DFT results

crystal	system	functional	remark	result
reaction IrCl(CO)3(g) + SiHCl3(g) → Ir(SiCl3)(CO)3(g) + HCl(g)	-	transition-state theory with Eckart tunneling on ωB97M-V//ωB97X-D3(BJ)	not checked against measurements	log10 of the reaction probability per collision (100 °C, high-pressure limit) -12.0; log10 of the reaction probability per collision (200 °C, high-pressure limit) -10.8; log10 of the reaction probability per collision (300 °C, high-pressure limit) -10.1; log10 of the reaction probability per collision (400 °C, high-pressure limit) -9.5
inward diffusion of H at the Cu(100) surface	the most weakly bound atom of an adsorbed layer of 15.4 H atoms/nm² (9 per cell), with the others left on the surface, from its most stable site on the surface to that up to 2.15 Å deep, no tunneling	BEEF-vdW + harmonic transition-state theory on rescaled rev-vdW-DF2 geometries and vibrations	not checked against measurements; a lower minimum on the outer side makes the barrier from there higher; rough, as the saddle is mainly a motion of other atoms; the saddle leads to a state with another adatom moved	log10 of the rate constant in s⁻¹ (200 °C) 11.7; log10 of the rate constant in s⁻¹ (300 °C) 11.9; log10 of the rate constant in s⁻¹ (400 °C) 12.1
bare Mo(110) surface	band of the antisymmetric deformation of CH3 bonded to N (the lower in wavenumber of 2 such; 2 modes per cell) at the reacting site before the step NMe2* → NMe* + CH3* (earlier: NMe2 is adsorbed alone), A_cell = 1.1 nm²	rev-vdW-DF2	such values missed their lab check in r2SCAN+rVV10	harmonic wavenumber (intensity-weighted mean) 1337 cm-1
splitting of adsorbed CH3CH2CH2CH3 into adsorbed CH3CH2CH2CH2 and one hydrogen adatom on the silicon-terminated (210) face of HfSi (axis lengths b < c < a)	-	r2SCAN+rVV10//rev-vdW-DF2	the same calculation in rev-vdW-DF2 missed its lab check	activation barrier from the adsorbed reactant 1.06 eV; energy of the transition state relative to the gas-phase reactant 0.46 eV